Simulation summary

isolated neutral Hf–Hg atom pair, lowest-energy state found, with respect to the isolated atoms by scalar-relativistic LDA (remark: not checked against measurements; lacks spin-orbit coupling, which matters here) -> pair potential V(r) at r = 1.8 Å 9.781 eV, pair potential V(r) at r = 2 Å 3.633 eV, pair potential V(r) at r = 2.2 Å 0.864 eV, pair potential V(r) at r = 2.4 Å -0.304 eV, pair potential V(r) at r = 2.6 Å -0.714 eV, pair potential V(r) at r = 2.8 Å -0.777 eV